Simulation summary

Task: estimate the r²SCAN result for Zr₂IrSi (Amm2, orthorhombic).
Answer: states at Fermi level with spin-orbit coupling 0.67 per eV per atom and cohesive energy with spin-orbit coupling 6.51 eV/atom

Q: What does r²SCAN give for YIr₆B₅ (C2/m, monoclinic)?
A: The states at Fermi level with spin-orbit coupling is 0.24 per eV per atom and the cohesive energy with spin-orbit coupling is 6.60 eV/atom.

Task: estimate the r²SCAN result for NiPdCuSn (F-43m).
Answer: states at Fermi level with spin-orbit coupling 0.45 per eV per atom

Q: What does r²SCAN give for Sc5ZrSn3 (P63/mcm)?
A: The states at Fermi level with spin-orbit coupling is 0.63 per eV per atom.

Task: estimate the r²SCAN result for Ca₂MgPt₂In₃ (Cm, monoclinic).
Answer: states at Fermi level with spin-orbit coupling 0.44 per eV per atom

Task: estimate the r²SCAN result for Ca₃WN₃ (P6₃/m, hexagonal).
Answer: states at Fermi level with spin-orbit coupling 0.28 per eV per atom and cohesive energy with spin-orbit coupling 5.06 eV/atom

Q: What does r²SCAN give for FeRh2Pt (P4/mmm)?
A: The states at Fermi level with spin-orbit coupling is 0.59 per eV per atom and the cohesive energy with spin-orbit coupling is 5.27 eV/atom.

Task: estimate the r²SCAN result for TiZnSn (Cmmm).
Answer: states at Fermi level with spin-orbit coupling 0.51 per eV per atom